DFT results

crystal  symmetry  method  result
C5H18N2O21Se6V3  P1  r2SCAN+U+rVV10  electron effective mass for density of states calculations 10 mₑ; effective DOS N_c (T = 300 K) 8.5e+20 per cm³; energy offset of the next same-spin conduction band 0.02 eV; energy of the opposite-spin conduction band minimum above the CBM 0.64 eV; m_h 42 mₑ; hole DOS mass m_dh 9.3 mₑ
scandium titanium tantalum nitride (Sc₃TiTa₃N₈)  R3̄m  DFT (r2SCAN)  shear modulus μ 181 GPa; Young's modulus (Y) 440 GPa; negative ratio of transverse to axial strain 0.21; density 8.30 g/cc; incompressibility K 254 GPa; universal anisotropy factor A_U 0.10
Pd₁₃Zn₃ intermetallic  Amm2  DFT (r2SCAN)  palladium 4d density of states at the Fermi energy per eV per palladium atom 1.04; zinc 3d density of states at the Fermi energy per eV per zinc atom 0.007
Ca2ZrSnO6  R3  DFT (r2SCAN)  effective mass of electrons in the (001) plane 0.82 mₑ; electron effective mass along c 0.79 mₑ